HSEsol gives Rh$_{7}$V$_{3}$ [C2/m] a calculated bandgap of 0.00 eV.

PET-OMAD-S (machine-learned potential) predicts that neutral antisite silicon on the germanium sublattice (Si$_\text{Ge}$) (site 5 of 7) in Ge$_{7}$SiC$_{4}$ [P3m1] (supercell size: 36 atoms, reference: pure elements) has an energy of formation of -0.51 eV.